Simulation summary

At the rev-vdW-DF2 level, the reaction CH3C(C)C(CH2)CH3* + O* → CH3C(C)C(CH)CH3* + OH* on the Ru(0001) surface shows a C–H distance in the transition state, breaking bond of 1.49 Å, a r(H···O) of the newly forming bond in the transition structure of 1.33 Å, an absolute value of the transition-state imaginary frequency, frozen slab of 1557 cm-1, a Bader charge on the adsorbate in the transition state (net) of -1.41 e and a zero-point energy correction to the forward activation energy of -0.16 eV.